DFT results

Crystal & Symmetry & System & Method & Remark & Result & lab value \\
\hline
HfTi3Nb2N6 & P4/mmm & Zr substituting for Hf, 1 in 4 & BEEF-vdW & - & density of states within about 0.4 eV of the Fermi level 0.437 states/eV per atom & - \\
TaCo2Ni & R-3m & (0001) surface, 6.2 Å film & DFT (r2SCAN) & - & theoretical band gap 0.0 eV & - \\
LaN2 & I4/mmm & neutral N vacancy, 24-atom cell & MS0 & - & density of states within about 0.4 eV of the Fermi level 0.480 states/eV per atom & - \\
Nb$_3$Se (niobium selenide) & Pm$\bar{3}$n & - & PET-OMAD-S (machine-learned potential) & - & Poisson's ratio (Hill average) 0.284; longitudinal speed of sound in a polycrystal 5.473 km/s; transverse speed of sound in a polycrystal 3.007 km/s; elastic Debye temperature 391.1 K & - \\
kotulskite (palladium monotelluride) & P6$_3$/mmc & Bi on the Pd site (BiPd), doped with 4.17% bismuth & SCAN & doubtful & density of states within about 0.4 eV of the Fermi level 0.468 states/eV per atom & - \\
Rb-Ba-Hg-Bi compound RbBaHgBi & F$\bar{4}$3m & (110) face, 11.9 Å thin film & HSE03 & doubtful: it includes the strain energy of another functional's geometry & surface energy 0.3 J/m² & - \\
magnesium metasilicate post-perovskite & - & Se on the Mg site (SeMg), doped with 25% selenium & DFT (r2SCAN) & - & theoretical widest gap near the Fermi level 3.862 eV; theoretical gap between filled and empty levels 3.862 eV & undoped MgSiO3 (enstatite, Pbca): band gap 8.8 eV (300 K, normal-incidence specular reflectance) \\
Mg$_4$NiO$_5$ (magnesium nickel oxide) & C2/m & - & DFT-PBEsol & - & shear modulus (Hill average) 117.4 GPa; Young's modulus (Hill average) 285.6 GPa; largest spin moment on one atom 1.550 μB; Poisson's ratio (Hill average) 0.216; longitudinal speed of sound in a polycrystal 8.745 km/s; transverse speed of sound in a polycrystal 5.262 km/s & - \\
CsMnVCl$_6$ (cesium manganese vanadium chloride) & P312 & (11$\bar{2}$0) face, 12.6 Å thin film & WC & - & theoretical band gap 0.0 eV & - \\
Fe3GeTe2 & P63/mmc & sheet, 1 layer & TM & - & density of states within about 0.2 eV of the Fermi level 0.525 states/eV per atom; spin polarisation near the Fermi level 29.68 %; largest spin moment on one atom 2.567 μB & - \\
Cs2NbBr2I4 & I4/mmm & - & DFT-PBEsol & - & density of states within about 0.4 eV of the Fermi level 0.750 states/eV per atom & - \\
Hf$_2$Zr$_2$S$_3$Se$_5$ & P1 & neutral Zr on the Hf site (ZrHf) (next to 6 Se), 24-atom supercell, referenced to the pure elements & rVV10 & - & formation energy -0.1 eV & - \\
Cs2CoSiO4 & Cmc21 & - & r2SCAN+rVV10 & - & largest spin moment on one atom 2.484 μB & - \\
Ta-Ni-Al compound TaNi$_4$Al$_5$ & P4/mmm & (110) face, 8.0 Å thin film & DFT (r2SCAN) & - & surface energy 1.9 J/m² & - \\
Ga8P5As3 & R3m & neutral As-on-Ga antisite (site 2 of 8), 48-atom cell & hybrid DFT (HSE06) & - & theoretical widest gap near the Fermi level 0.783 eV; theoretical gap between filled and empty levels 0.783 eV & - \\
Mn-Pt-Al compound MnPt$_2$Al & - & (110)-oriented slab, around 12 angstroms thick, outermost aluminum swapped out for zinc & hybrid DFT (HSE06) & - & net magnetic moment 1.2 μB per atom & - \\
Na$_3$Ca$_2$BiO$_6$ (sodium calcium bismuth oxide) & Fddd & (001) face, 10.0 Å thin film & DFT (r2SCAN) & - & ionization potential 4.4 eV & - \\
Ga9NAs8 & P31m & neutral As vacancy (site 3 of 3), 36-atom cell, from the pure elements & DFT (LDA) & doubtful: it includes the strain energy of another functional's geometry & formation energy 2.8 eV & - \\
Nb-Co-Al compound NbCo$_5$Al$_4$ & P4/mmm & - & DFT (r2SCAN) & - & density of states within about 0.4 eV of the Fermi level 0.418 states/eV per atom & - \\
SrSb$_2$ (strontium antimonide) & P2$_1$/m & (010) face, 10.8 Å thin film & DFT (r2SCAN) & - & surface energy 0.6 J/m² & - \\
BaAgBiSe3 & P21/m & (010) surface, 4.3 Å film & DFT-PBEsol & - & electron affinity 3.2 eV & - \\
Ca$_2$RhN$_2$ (calcium rhodium nitride) & I4/mmm & (001) face, 12.2 Å thin film & DFT-PBEsol & - & density of states within about 0.2 eV of the Fermi level 0.735 states/eV per atom & - \\
HfTiSSe$_3$ & - & vanadium on the Ti site in a sheet, 1 of 6 replaced & HSE12 & doubtful: the moment doesn't fit the electron count, so bands are partly filled on this k-mesh & theoretical widest gap near the Fermi level 0.923 eV; theoretical gap between filled and empty levels 0.000 eV; net spin moment of the cell 2 μB; largest spin moment on one atom 1.857 μB & - \\
Y$_4$InSeS$_2$ & I$\bar{4}$m2 & - & hybrid DFT (HSE06) & - & volume 24 Å³ per atom & - \\